DFT results

When P_Te in MnNiSeTe [P3m1] (doped with 25% phosphorus) is calculated with PBEsol, the D(E) averaged from about 0.4 eV below to about 0.4 eV above E_F is 0.655 states/eV per atom, the spin polarization near the Fermi level is 5.92 %, the total magnetic moment per cell is 12.11 μ_B and the largest atomic spin magnetic moment is 3.447 μ_B.
We ran LDA on a neutral Te vacancy (next to 3 Nb) in NbWTe4 [P-6m2] (24-atom cell) and found that its D(E) averaged from about 0.4 eV below to about 0.4 eV above E_F is 0.277 states/eV per atom.
We ran PBEsol on Mg₄AgAu₃ [Im-3m] and found that its D(E) averaged from about 0.4 eV below to about 0.4 eV above E_F is 0.286 states/eV per atom, its ω_max(Γ) of the simulation cell is 264.0 cm⁻¹ and its ΔH_mix relative to MgAu (Pm-3m) and MgAg (Pm-3m) is -5.330 meV atom⁻¹.
We ran r²SCAN on AuInTe₂ [R3m] (remark: doubtful) and found that its D(E) averaged from about 0.4 eV below to about 0.4 eV above E_F is 0.195 states/eV per atom.
When O substituting for N (next to 6 Ti) in Zr2Ti3N5 [R-3m] (20% O) is calculated with r²SCAN, the D(E) averaged from about 0.4 eV below to about 0.4 eV above E_F is 0.445 states/eV per atom.
When Co2NiSi6 [P-3m1] is calculated with rSCAN, the D(E) averaged from about 0.4 eV below to about 0.4 eV above E_F is 0.213 states/eV per atom.
We ran RPBE on L12 CuPt₃ [Pm-3m] and found that its D(E) averaged from about 0.4 eV below to about 0.4 eV above E_F is 0.904 states/eV per atom and its enthalpy of mixing ΔH_mix with respect to pure Fm-3m copper and Fm-3m platinum is -109.7 meV atom⁻¹.
When zinc-blende Sn₀.₅Ge₀.₅ is calculated with optB88-vdW, the D(E) averaged from about 0.4 eV below to about 0.4 eV above E_F is 0.045 states/eV per atom.
We ran r²SCAN on Si₂CGe [P6₃mc] and found that its D(E) averaged from about 0.4 eV below to about 0.4 eV above E_F is 0.168 states/eV per atom.
When Ta substituting for Zr in ZrAgCu4 [F-43m] (1 in 4) is calculated with PBE (remark: doubtful: the average over energy may be far from the value at the Fermi level itself, and can even change the other way), the D(E) averaged from about 0.4 eV below to about 0.4 eV above E_F is 0.447 states/eV per atom.
We ran MS2 on AlV2Re [Fm-3m] and found that its D(E) averaged from about 0.4 eV below to about 0.4 eV above E_F is 1.125 states/eV per atom and its ΔH_mix relative to AlRe₃ (Fm-3m) and AlV₃ (Fm-3m) is -107.7 meV atom⁻¹.
We ran PBE on delta-iron monoselenide(11-20) (3.8 Å slab) and found that its D(E) averaged from about 0.4 eV below to about 0.4 eV above E_F is 1.337 states/eV per atom, its spin polarization near the Fermi level is -32.13 % and its largest atomic spin magnetic moment is 3.125 μ_B.